Simulation summary

[r2SCAN] La5O4(TeO3)2Cl3 [C2/m]: mean Bader basin volume (La) = 19.1 Å³, mean Bader basin volume (Te) = 19.7 Å³, mean Bader basin volume (Cl) = 33.0 Å³, mean Bader basin volume (O) = 14.9 Å³
[r²SCAN+U] β-RbMnCl3·2H2O: energy above hull = 0.0 meV/atom, density = 2.62 g/cm³ [observed: density 2.6 g/cm³ (β, 293 K, flotation)]
[r²SCAN+U] Ac2CoScO6 [C2/m]: electrons per atom (filled shells, Ac 5f) = 0.4, band centre from the valence band top (filled shells, Ac 5f) = -2.17 eV, electrons per atom (filled shells, O 2p) = 4.8, band centre from the valence band top (filled shells, O 2p) = -2.19 eV
[r2SCAN] Y2FeRh4B4 [Fmmm]: mean Bader charge (Y) = 1.77 e, mean Bader charge (Fe) = -0.14 e, mean Bader charge (Rh) = -0.59 e, mean Bader charge (B) = -0.26 e
[r2SCAN] Y2Pt4AuGa3 [P-4m2]: colour CIELAB (L*) = 77, colour CIELAB (a*) = 3, colour CIELAB (b*) = 11, colour CIELAB (C*) = 12
[r²SCAN+rVV10] Li2Pb3ThTe6 [C2/m]: theoretical least direct gap = 1.88 eV, theoretical band gap with spin-orbit coupling = 1.12 eV
[r2SCAN] AgVF6 [R-3]: nearest neighbours (V–F) = 1.79 Å, nearest neighbours (Ag–F) = 2.37 Å
[r2SCAN] LaY3Pd12 [P4/mmm]: absorption of a small sphere in water (400 to 700 nm) = 8.2 μm²/μm³, absorption of a small sphere in water (700 to 1350 nm) = 6.3 μm²/μm³